LDA on r2SCAN+rVV10 geometries predicts that a free-standing ZrO2 slab (parent phase: polar orthorhombic Pca21, orientation: (100), cation layers: 6) (polar axis c, 1×2 cell, bare, doped with 1 Nb for Zr and 1 N for O per 51 Å² cell, dopants in the middle layers) (remark: not checked against measurements; the doped film is only metastable) has a solution energy (taking up monoclinic NbON and giving off monoclinic ZrO2) of 0.660 eV per Nb and a magnitude of the change on doping in the vacuum-level step of 0.07 eV.